Within r²SCAN, Mg4LaZn in Pmma (remark: doubtful: it includes the strain energy of another functional's geometry) is found to have a formation energy from the elements of -0.15 eV atom⁻¹. Within r2SCAN+rVV10, Y3Co4As4 in Immm is found to have a formation energy from the elements of -0.85 eV atom⁻¹. Within vdW-DF2, Cs2TlAlCl6 in Fm-3m is found to have a formation energy from the elements of -2.18 eV atom⁻¹. Within HSE, InGa5Sb3As3 in Pmm2 (remark: doubtful: it includes the strain energy of another functional's geometry) is found to have a formation energy from the elements of -0.31 eV atom⁻¹.